Simulation summary

Q: What does r2SCAN+rVV10 give for C2H4N12 (space group P2_1/c, no. 14)?
A: The stiffness coefficient c44 is 12.5 GPa, the stiffness coefficient c55 is 17.4 GPa, the stiffness coefficient c66 is 15.8 GPa, the stiffness coefficient c15 is -5.7 GPa, the stiffness coefficient c25 is 7.4 GPa and the stiffness coefficient c35 is -11.0 GPa.

Q: What does r2SCAN meta-GGA give for YZn9In2 (space group R-3m, no. 166) (remark: elastically unstable)?
A: The D_calc is 7.36 g/cc.

Task: estimate the r2SCAN+rVV10 result for CsY5S8 (space group C2/m, no. 12).
Answer: B/G 1.85, longitudinal sound velocity 4.52 km s⁻¹, shear wave velocity 2.53 km s⁻¹, average sound speed v_avg 2.82 km s⁻¹, Debye characteristic temperature 280 K and amorphous limit of the lattice thermal conductivity 0.59 W/m-K

Task: estimate the r2SCAN+SOC result for Cs2U3O8(TeO3)2 (space group P-1).
Answer: valence-band spin splitting Δv 0.00 meV, valence-band spin-splitting coefficient α 0.00 eV Å, CB spin splitting 0.00 meV and conduction-band spin-splitting constant α 0.00 eV Å

Task: estimate the r2SCAN+SOC result for LiInThBr6 (space group P-31c).
Answer: valence-band spin splitting Δv 0.00 meV, valence-band spin-splitting coefficient α 0.00 eV Å, CB spin splitting 0.00 meV and conduction-band spin-splitting constant α 0.00 eV Å

Task: estimate the HSE06 hybrid DFT result for SrMg2CrH8 (space group P-3m1, no. 164).
Answer: calculated minimum direct energy gap 1.53 eV

Task: estimate the r2SCAN shifted to the HSE06 gap result for ZnCN2 (space group R-3m).
Answer: direct absorption edge (α = 1 μm⁻¹) 5.29 eV, calculated absorption edge offset above Eg 1.86 eV, direct absorption edge (α = 10 μm⁻¹) 5.50 eV, coefficient of direct absorption for 589 nm light 0.00 per μm and ideal solar conversion efficiency of a 0.5 micron thick PV cell without phonon-assisted absorption 0.0 %

Q: What does r2SCAN+rVV10 give for CmSbBr6 (space group C2, no. 5)?
A: The calculated minimum direct energy gap is 2.96 eV.

Task: estimate the r2SCAN+rVV10 result for Cs3Pu3SbSe8 (space group R-3m, no. 166).
Answer: Sb quadrupolar coupling constant CQ (absolute value) 51.0 MHz and highest ν_NQR(Sb) 15.3 MHz

Q: What does r2SCAN meta-GGA give for MnPd6Au12 (space group R-3, no. 148)?
A: The volume per atom is 17.0 Å³/atom.

Q: What does r2SCAN meta-GGA give for Sc3NiSi3 (space group Pnma)?
A: The Sc 3d partial density of states at the Fermi level per eV per Sc atom is 0.74, the Ni 3d partial density of states at the Fermi level per eV per Ni atom is 0.45 and the Si 3p partial density of states at the Fermi level per eV per Si atom is 0.18.

Task: estimate the r2SCAN+U result for Ba2VO4 (space group I4/mmm).
Answer: V quadrupolar coupling constant CQ (absolute value) 1.54 MHz and highest ν_NQR(V) 0.330 MHz

Q: What does r2SCAN+rVV10 give for HgSbAs (space group P3m1, no. 156)?
A: The absorption cross section per unit volume of a small sphere in water from 400 to 700 nm is 9.1 μm²/μm³ and the absorption cross section per unit volume of a small sphere in water from 700 to 1350 nm is 4.3 μm²/μm³.

Q: What does r2SCAN+rVV10 give for Ta2MoTe6 (space group Cm)?
A: The average Bader volume of Ta is 15.8 Å^3, the average Bader volume of Mo is 16.8 Å^3 and the average Bader volume of Te is 31.9 Å^3.

Task: estimate the HSE06 hybrid DFT result for Li4In3RhO8 (space group R-3m, no. 166).
Answer: calculated Eg^SOC 3.66 eV

Q: What does HSE06 hybrid DFT give for C4H3N3 (space group Pc)?
A: The calculated VBM–CBM gap is 5.41 eV.

Q: What does r2SCAN meta-GGA give for Mg7In (space group P-6m2, no. 187)?
A: The K0 is 42 GPa.

Task: estimate the r2SCAN meta-GGA result for La12In3Al (space group P4/mmm, no. 123).
Answer: Vzz at the Al nucleus -0.30 ×10²¹ V/m², Al-site field-gradient asymmetry parameter 0.00, Al quadrupolar coupling constant CQ (absolute value) 1.05 MHz and highest ν_NQR(Al) 0.315 MHz

Task: estimate the r2SCAN meta-GGA result for Ti2Ir3Al2 (space group R-3m, no. 166).
Answer: spectral position of the reflectivity minimum 510 nm and reflectivity at the dip wavelength 46 %

Q: What does r2SCAN meta-GGA give for TiPd3Zn2 (space group P4/mmm)?
A: The CIELAB lightness is 78, the a* (CIELAB colour) is 1, the CIE 1976 b* coordinate is 3 and the chroma C* is 4.

Task: estimate the r2SCAN+U+rVV10 result for Li2Co(CO3)2·4H2O (space group C2/c, no. 15).
Answer: ΔEf -1.43 eV/atom

Q: What does r2SCAN+U shifted to the HSE06 gap give for Cs2NiPd3F12 (space group C2/m)?
A: The n(0) is 1.82, the high-frequency dielectric constant ε∞ is 3.32, the n(589 nm) is 1.99, the birefringence Δn at long wavelengths is 0.193, the double refraction for 589 nm light is 0.350 and the direct absorption edge (α = 1 μm⁻¹) is 2.49 eV.

Q: What does r2SCAN meta-GGA give for Pd6In2Sb (space group P-62m, no. 189) (remark: metallic, and in good metals electrons carry most of the heat)?
A: The B/G is 4.09, the longitudinal sound velocity is 4.07 km s⁻¹, the shear wave velocity is 1.75 km s⁻¹, the average sound speed v_avg is 1.97 km s⁻¹, the Debye characteristic temperature is 228 K and the amorphous limit of the lattice thermal conductivity is 0.64 W/m-K.

Task: estimate the r2SCAN+rVV10 result for RbYGeS4 (space group P2_1/m, no. 11).
Answer: per-atom electron population of the occupied Rb(4p) states 6.0, mean energy of the filled rubidium 4p states measured from the valence band edge -10.18 eV, per-atom electron population of the occupied Y(4d) states 1.7, per-atom electron population of the occupied Ge(4s) states 1.1, mean energy of the filled germanium 4s states measured from the valence band edge -10.06 eV and per-atom electron population of the occupied Ge(4p) states 2.2

Task: estimate the r2SCAN+rVV10 result for RbGeI3 (rubidium germanium iodide) (space group Pm-3m, no. 221).
Answer: density of states effective mass for electrons 0.64 m₀, effective density of states in the conduction band at room temperature 1.3e+19 cm⁻³, ΔE to next CB 0.00 eV, valence-band hole effective mass 0.045 m₀, valence band DOS mass 0.039 m₀ and effective valence band density of states (300 K) 1.9e+17 cm⁻³

Task: estimate the r2SCAN meta-GGA result for La5Ir2Ge (space group I4/mcm, no. 140).
Answer: ε′(633 nm) 0.78 and ε″(633 nm) 20

Task: estimate the r2SCAN meta-GGA result for Mg2VNi3Bi3 (space group Cc, no. 9).
Answer: electron effective mass at 8° from [10−1] 2.4 m₀, electron effective mass at 7° from [101] 3.7 m₀ and effective electron mass in the b direction 4.0 m₀

Task: estimate the r2SCAN meta-GGA result for La2CuAu3Si4 (space group P-4m2, no. 115).
Answer: Cu quadrupolar coupling constant CQ (absolute value) 13.2 MHz and highest ν_NQR(Cu) 6.61 MHz

Q: What does r2SCAN meta-GGA give for RaBOF3 (space group P21/c)?
A: The Bader partial charge averaged over Ra sites is 1.78 e, the Bader partial charge averaged over B sites is 2.48 e, the Bader partial charge averaged over O sites is -1.64 e and the Bader partial charge averaged over F sites is -0.87 e.

Q: What does r2SCAN meta-GGA give for K6RuF12 (space group R-3, no. 148)?
A: The volume per atom is 20.6 Å³/atom.

Task: estimate the r2SCAN meta-GGA result for Ag3GeCl2F6 (space group C2/m, no. 12).
Answer: per-atom electron population of the occupied Ag(4d) states 9.7, band center ε_4d − EF of occupied Ag states -2.10 eV, per-atom electron population of the occupied Ge(4s) states 0.5, band center ε_4s − EF of occupied Ge states -8.68 eV, per-atom electron population of the occupied Ge(4p) states 0.7 and band center ε_4p − EF of occupied Ge states -5.93 eV

Task: estimate the r2SCAN meta-GGA result for Ca3PtO6 (space group R-3, no. 148).
Answer: rigidity modulus 40.5 GPa, Young modulus 108 GPa, ν 0.34, D_calc 4.93 g/cc, bulk modulus −V(∂P/∂V) 112 GPa and universal anisotropic index 0.31